Computed values

* YAG (Al5Y3O12) [Ia-3d], substitutional arsenic impurity at the yttrium site: r²SCAN number of unpaired electrons (q = +2) 0.0, number of unpaired electrons (q = +1) 1, number of unpaired electrons (q = 0) 0.0, μ_As in the PAW sphere at defect charge state q = +1 0.23 μ_B
* monoclinic HfO2, substitutional aluminum impurity at the hafnium site: r²SCAN number of unpaired electrons (q = +1) 0.0, number of unpaired electrons (q = 0) 1, number of unpaired electrons (q = -1) 0.0
* ZrHfO4 [Cmmm], substitutional nitrogen impurity at the oxygen site, Wyckoff 4g, CN = 1 (Hf) + 2 (Zr), ⟨d⟩ = 2.10 Å: r²SCAN number of unpaired electrons (q = +5) 0.0, number of unpaired electrons (q = 0) 1, number of unpaired electrons (q = -1) 0.0, μ_N in the PAW sphere at defect charge state q = 0 0.53 μ_B
* zircon-type ZrSiO4, substitutional indium impurity at the zirconium site: r²SCAN number of unpaired electrons (q = 0) 1, number of unpaired electrons (q = -1) 0.0
* cubic Y2O3 [Ia-3], tungsten in an interstitial position: r²SCAN (remark: the spin is unsure; a lower state may be missing) number of unpaired electrons (q = +6) 0.0, number of unpaired electrons (q = +5) 1, number of unpaired electrons (q = +4) 2, number of unpaired electrons (q = +3) 3, number of unpaired electrons (q = +2) 2, number of unpaired electrons (q = +1) 1
* rhombohedral YOF, tungsten in an interstitial position: r²SCAN (remark: the spin is unsure; a lower state may be missing) number of unpaired electrons (q = +6) 0.0, number of unpaired electrons (q = +5) 1, number of unpaired electrons (q = +4) 2, number of unpaired electrons (q = +3) 1, number of unpaired electrons (q = +2) 0.0, number of unpaired electrons (q = +1) 1
* alpha-SnO, titanium in an interstitial position: r2SCAN+rVV10 (remark: the spin is unsure; a lower state may be missing) number of unpaired electrons (q = +2) 0.0, number of unpaired electrons (q = +1) 1, μ_Ti in the PAW sphere at defect charge state q = +1 0.10 μ_B
* α-quartz GeO2 [P3121], P on Ge's site: r²SCAN number of unpaired electrons (q = +1) 0.0, number of unpaired electrons (q = 0) 1
* 4H-SiC [P63mc], interstitial N: r²SCAN (remark: the spin is unsure; a lower state may be missing) number of unpaired electrons (q = +2) 1, number of unpaired electrons (q = 0) 1, number of unpaired electrons (q = -1) 0.0, μ_N in the PAW sphere at defect charge state q = +2 0.32 μ_B, μ_N in the PAW sphere at defect charge state q = 0 0.04 μ_B
* Al7InN8 [Cm], argon in an interstitial position, alloy with ordered site occupancies: r²SCAN (remark: the spin is unsure; a lower state may be missing) number of unpaired electrons (q = +2) 0.0, number of unpaired electrons (q = +1) 1, number of unpaired electrons (q = 0) 0.0, μ_Ar in the PAW sphere at defect charge state q = +1 0.12 μ_B
* tetragonal PbTiO3 [P4mm], Ru on Ti's site: r²SCAN (remark: the spin is unsure) number of unpaired electrons (q = +2) 2, number of unpaired electrons (q = +1) 3, number of unpaired electrons (q = 0) 2, number of unpaired electrons (q = -1) 1, number of unpaired electrons (q = -2) 0.0, μ_Ru in the PAW sphere at defect charge state q = +2 1.29 μ_B
* rutile TiO2 [P42/mnm], interstitial Ta: r²SCAN (remark: the spin is unsure; a lower state may be missing) number of unpaired electrons (q = +4) 1
* corundum-type Ga2O3, substitutional phosphorus impurity at the gallium site: r²SCAN number of unpaired electrons (q = +2) 0.0, number of unpaired electrons (q = +1) 1, number of unpaired electrons (q = 0) 0.0
* AlIn3As4 [P-43m], substitutional phosphorus impurity at the aluminum site, alloy with ordered site occupancies: r2SCAN+rVV10 number of unpaired electrons (q = +2) 0.0, number of unpaired electrons (q = +1) 1, number of unpaired electrons (q = 0) 0.0, μ_P in the PAW sphere at defect charge state q = +1 0.10 μ_B
* monoclinic ZrO2 [P21/c], interstitial N: r²SCAN (remark: the spin is unsure; a lower state may be missing; the guest may have taken a host atom's site) number of unpaired electrons (q = -3) 0.0
* BN [F-43m], substitutional carbon impurity at the boron site: r²SCAN number of unpaired electrons (q = +1) 0.0, number of unpaired electrons (q = 0) 1, number of unpaired electrons (q = -1) 0.0, μ_C in the PAW sphere at defect charge state q = 0 0.44 μ_B
* rhombohedral TiBaO3 [R3m], substitutional carbon impurity at the oxygen site: r²SCAN (remark: the spin is unsure) number of unpaired electrons (q = +6) 0.0, number of unpaired electrons (q = +4) 0.0, number of unpaired electrons (q = 0) 2, number of unpaired electrons (q = -2) 0.0, μ_C in the PAW sphere at defect charge state q = 0 0.76 μ_B
* B-Ta2O5 [C2/c], Ir on Ta's site: r²SCAN (remark: the spin is unsure) number of unpaired electrons (q = -2) 0.0, μ_Ir in the PAW sphere at defect charge state q = +3 0.39 μ_B, μ_Ir in the PAW sphere at defect charge state q = +2 0.89 μ_B, μ_Ir in the PAW sphere at defect charge state q = +1 1.41 μ_B, μ_Ir in the PAW sphere at defect charge state q = 0 1.05 μ_B, μ_Ir in the PAW sphere at defect charge state q = -1 0.62 μ_B
* CuAu-ordered AlGaAs2, chromium in an interstitial position, alloy with ordered site occupancies: r²SCAN (remark: a lower state may be missing) number of unpaired electrons (q = +1) 5, number of unpaired electrons (q = 0) 4, μ_Cr in the PAW sphere at defect charge state q = +1 3.55 μ_B, μ_Cr in the PAW sphere at defect charge state q = 0 3.34 μ_B
* rhombohedral Sb2Te3 [R-3m], substitutional molybdenum impurity at the antimony site: r2SCAN+rVV10 (remark: the spin is unsure) number of unpaired electrons (q = 0) 3, μ_Mo in the PAW sphere at defect charge state q = 0 2.43 μ_B
* alpha-AlF3 [R-3c], carbon in an interstitial position: r²SCAN (remark: the spin is unsure; a lower state may be missing; the guest may have taken a host atom's site) number of unpaired electrons (q = +4) 0.0
* zinc-blende GeSi, substitutional cobalt impurity at the germanium site: r²SCAN number of unpaired electrons (q = +1) 0.0, number of unpaired electrons (q = 0) 1, number of unpaired electrons (q = -2) 1, μ_Co in the PAW sphere at defect charge state q = 0 0.74 μ_B, μ_Co in the PAW sphere at defect charge state q = -2 0.68 μ_B
* GaInZnO4 [R3m], silver in an interstitial position: r²SCAN (remark: the spin is unsure; a lower state may be missing) number of unpaired electrons (q = +3) 2, number of unpaired electrons (q = +2) 1, number of unpaired electrons (q = +1) 0.0, μ_Ag in the PAW sphere at defect charge state q = +3 0.53 μ_B, μ_Ag in the PAW sphere at defect charge state q = +2 0.33 μ_B
* In4AsP3 [P-43m], aluminum in an interstitial position, alloy with ordered site occupancies: r2SCAN+rVV10 (remark: the spin is unsure; a lower state may be missing) number of unpaired electrons (q = +3) 0.0, number of unpaired electrons (q = +2) 1, number of unpaired electrons (q = +1) 0.0, μ_Al in the PAW sphere at defect charge state q = +2 0.14 μ_B
* Si2CN4 [Aea2], substitutional arsenic impurity at the silicon site: r²SCAN number of unpaired electrons (q = +1) 0.0, number of unpaired electrons (q = 0) 1, number of unpaired electrons (q = -1) 0.0
* fluorite CaF2, substitutional hafnium impurity at the calcium site: r²SCAN (remark: the spin is unsure) number of unpaired electrons (q = +2) 0.0, number of unpaired electrons (q = +1) 1, number of unpaired electrons (q = 0) 2, number of unpaired electrons (q = -1) 1, number of unpaired electrons (q = -2) 2, μ_Hf in the PAW sphere at defect charge state q = +1 0.74 μ_B
* β-Si3N4 [P63/m], substitutional zirconium impurity at the silicon site: r²SCAN (remark: the spin is unsure) number of unpaired electrons (q = 0) 0.0, number of unpaired electrons (q = -1) 1, number of unpaired electrons (q = -2) 0.0, number of unpaired electrons (q = -4) 0.0, μ_Zr in the PAW sphere at defect charge state q = -1 0.42 μ_B
* cuprite (Cu2O), substitutional fluorine impurity at the oxygen site: r²SCAN number of unpaired electrons (q = +1) 0.0, number of unpaired electrons (q = 0) 1, number of unpaired electrons (q = -1) 0.0, μ_F in the PAW sphere at defect charge state q = 0 0.06 μ_B
* anosovite-type Ta3N5, copper in an interstitial position: r²SCAN (remark: the spin is unsure; a lower state may be missing) number of unpaired electrons (q = +3) 0.0, number of unpaired electrons (q = +2) 1, number of unpaired electrons (q = +1) 0.0, μ_Cu in the PAW sphere at defect charge state q = +2 0.37 μ_B
* wurtzite BeO [P63mc], substitutional ruthenium impurity at the beryllium site: r²SCAN (remark: the spin is unsure) number of unpaired electrons (q = -3) 1, number of unpaired electrons (q = -4) 0.0, μ_Ru in the PAW sphere at defect charge state q = +3 0.69 μ_B, μ_Ru in the PAW sphere at defect charge state q = +1 0.74 μ_B, μ_Ru in the PAW sphere at defect charge state q = 0 1.55 μ_B, μ_Ru in the PAW sphere at defect charge state q = -1 2.38 μ_B
* ferroelectric NbLiO3 [R3c], substitutional tungsten impurity at the niobium site: r²SCAN (remark: the spin is unsure) number of unpaired electrons (q = +1) 0.0, number of unpaired electrons (q = 0) 1, number of unpaired electrons (q = -1) 2, μ_W in the PAW sphere at defect charge state q = 0 0.37 μ_B
* rutile MgF2 [P42/mnm], substitutional zinc impurity at the magnesium site: r²SCAN number of unpaired electrons (q = +1) 1, number of unpaired electrons (q = 0) 0.0, number of unpaired electrons (q = -2) 0.0